{"compound": "As4PdPt", "space_group": "P21/c, No. 14", "method": "PET-OMAD-S (machine-learned potential)", "formation energy [eV/atom]": -0.4}